Compound; Space group; Theory; Remark; Result; expt.
Ni3Na2O6; P-1, no. 2; HSE06 hybrid DFT; -; size of the largest magnetic moment inside any nickel atomic sphere 0.85 μB; -
MnBe2Cl6; C2/c, no. 15; r2SCAN+U; -; "m_h* at 29° from [101] 9.9 m_0; hole mass along the b-axis 10 m_0; m_h* at 14° from [10−1] 13 m_0"; -
GdCsSiS4; P2_12_12_1, no. 19; r2SCAN+rVV10; -; "ΔE_hull 0.0 meV/atom; cohesion energy 4.85 eV per atom; density 3.97 g cm⁻³"; GdCsSiS4 (orthorhombic): density 3.922 g/cm³ (X-ray density)
Mo2Si4O23P4; P-1, no. 2; r2SCAN+U; -; "modulus of rigidity 29.8 GPa; tensile modulus 68.1 GPa; negative ratio of transverse to axial strain 0.14; density 2.89 g cm⁻³; bulk modulus 26.0 GPa; universal elastic anisotropy index 2.7"; -
BaTl2I4; Cmmm, no. 65; r2SCAN+rVV10; -; CBM effective mass 0.32 m_0; -
NiAsP; Pmn2_1, no. 31; r2SCAN meta-GGA; -; "electric field gradient (EFG) V_zz at nickel nuclei 0.92 ×10²¹ V/m²; η_Q(Ni) 0.02; magnitude of the Ni quadrupole coupling constant 3.61 MHz; highest pure quadrupole resonance frequency of nickel 1.81 MHz; electric field gradient (EFG) V_zz at arsenic nuclei 5.59 ×10²¹ V/m²; η_Q(As) 0.04"; -
Sn4In2Ir4Ba; I-42m, no. 121; r2SCAN meta-GGA; -; V/N 22.2 Å³/atom; -
InLa2LiS5; Cmc2_1, no. 36; r2SCAN meta-GGA; -; "n(La 5d) per atom summed over filled states 1.7; n(La 4f) per atom summed over filled states 0.2; occupied La 4f band centre relative to the VBM -1.44 eV; n(In 5s) per atom summed over filled states 0.9; occupied In 5s band centre relative to the VBM -6.45 eV; n(In 5p) per atom summed over filled states 1.6"; -
Zn3CuSr2Ge4; P-4m2, no. 115; r2SCAN meta-GGA; metallic, and in good metals electrons carry most of the heat; "K/μ 2.12; longitudinal wave speed c_L 4.27 km/s; transverse sound velocity 2.30 km/s; average sound velocity 2.57 km/s; Debye temperature (Θ_D) 283 K; minimum lattice thermal conductivity κ_min 0.68 W/(m·K)"; -
Sc5CSe4; I4/mmm, no. 139; r2SCAN meta-GGA; -; "reflectance at 450 nm 23 %; reflectance at 550 nm 24 %; reflectance at 633 nm 20 %; reflectance at 650 nm 19 %"; -
Mn5Al; Cmmm; r2SCAN meta-GGA; -; "Drude plasma frequency 3.70 eV; Fermi velocity v_F (rms) 3.42 ×10⁵ m/s; λ × ρ_0 13.3 ×10⁻¹⁶ Ω m²; smallest intraband plasma frequency 3.48 eV; max. plasma freq. 3.83 eV; resistivity × MFP along the best axis 12.4 ×10⁻¹⁶ Ω m²"; -
Nb2Ti3C4; C2/m, no. 12; r2SCAN meta-GGA; -; "single-crystal elastic constant C44 153 GPa; single-crystal elastic constant C55 136 GPa; single-crystal elastic constant C66 145 GPa; single-crystal elastic constant C15 29.8 GPa; single-crystal elastic constant C25 -4.4 GPa; single-crystal elastic constant C35 37.0 GPa"; -